1. Li2Ni3MnO6 (C2): r2SCAN+U G-modulus 95 GPa, Young modulus 238 GPa
2. U2Tc (Cmmm), (010) surface: RPBE DFT-RPBE adsorption energy Ead of molecularly adsorbed N2 -0.13 eV
3. Cu2MgGeTe4 (I-42m): DFT-r2SCAN incompressibility 50 GPa
4. BaZr4S8 (R-3m): DFT-r2SCAN magnetic moment per atom 0.0 μB per atom